DFT results

formula	system	functional	remark	infrared intensity per cell for polarization perpendicular to the surface [km/mol]
α-cristobalite SiO2(101) with 4.9 single silanols per nm²	band of the torsion of OH bonded to Si (one mode per cell) at the reacting site before the step O-HfBr3* + H2S → O-HfBr2(SH)* + HBr (earlier: HfBr4 binds at O-H and loses Br as HBr), 1.6 nm² cell	HSE06-D3(BJ)	not checked against measurements	0.5